First-principles data

We ran r²SCAN+rVV10 on one CO2 molecule in hydrogenated amorphous silicon nitride (SiN:H) with 20% H (modelled as Si44N62H26) (at one cell's lowest site, centred 1.74 Å from the nearest atom of the undisturbed glass, closest contact O to H 1.97 Å) (remark: not checked against measurements; the glass is a bond-switching model; for the intact gas, which may also react with the glass) and found that its solution energy (from the free gas, negative if bound) is 0.37 eV and its zero-point correction to the solution energy is 0.04 eV. We ran r²SCAN+rVV10 on r²SCAN geometries on an extra Ru atom in amorphous Si3N4 (charge +2, Fermi level at mid-gap, mean over cells' lowest sites) (remark: not checked against measurements; a learned potential made the glass; the guest binds to a flaw of the glass in some cells) and found that its solution energy (against bulk Ru) is 3.80 eV and its solution energy (against a free Ru atom) is -2.87 eV. We ran r²SCAN on an extra Sb atom in amorphous TaN (relaxed from the largest voids, mean over sites) (remark: not checked against measurements; a learned potential made the glass) and found that its solution energy (against bulk Sb) is 1.87 eV. When an extra Cu atom in amorphous SiOₓ with x = 1.75 (charge -1, Fermi level at mid-gap, mean over cells' lowest sites) is calculated with r²SCAN (remark: not checked against measurements; the glass is a bond-switching model), the solution energy (against bulk Cu) is 3.77 eV and the solution energy (against a free Cu atom) is -0.13 eV. When O trapped at a vacancy of Ti in TiSi [Pnma] (O next to 1 Si and 2 Ti, including the vacancy's formation, O taken from H2O with release of H2, removed Ti referred to the pure element) is calculated with RPBE on rescaled r²SCAN geometries (remark: not checked against measurements), the solution energy (without zero-point energy) is 3.66 eV and the solution energy (with zero-point energy from r2SCAN) is 3.44 eV. When a single Zn impurity in porous organosilicate glass (SiCOH) with methyl groups numbering two-thirds of the Si atoms (q = +2, midgap Fermi level, mean over the most stable site in each supercell) is calculated with PBEsol on r²SCAN geometries (remark: not checked against measurements; the glass is a bond-switching model), the solution energy (against bulk Zn) is 3.61 eV and the solution energy (against a free Zn atom) is 2.03 eV. When one N2 molecule in amorphous SiBCN with 8% H (modelled as Si28B24N54C8H10) (at one cell's lowest site, centred 3 Å from the nearest atom of the undisturbed glass, closest contact N to H 2.62 Å) is calculated with r²SCAN+rVV10 (remark: not checked against measurements; the glass is a bond-switching model; for the intact gas, which may also react with the glass), the solution energy (from the free gas, negative if bound) is -0.34 eV and the zero-point correction to the solution energy is 0.03 eV. When interstitially incorporated Mo in amorphous Cu₅₀Ta₅₀ (largest-void insertion with ionic relaxation, mean of the per-site values) is calculated with r²SCAN (remark: not checked against measurements; a learned potential made the glass), the solution energy (against bulk Mo) is 1.08 eV and the solution energy at the easiest hop's saddle (against bulk Mo) is 2.05 eV.